{"formula": "wurtzite AlN", "case": "Hf on the Al site adjacent to a missing N atom (Hf_Al–v_N), charge 0, spin 1, about Cs symmetry, nucleus: Al with 3 N at 1.89 to 1.92 Å, 2.84 Å from the atom with the most spin", "xc": "PBEsol on HSE06 geometries", "²⁷Al nuclear quadrupole coupling constant (NQCC) [MHz]": 6.45, "atomic spin population (Voronoi partitioning) [electrons]": 0.214}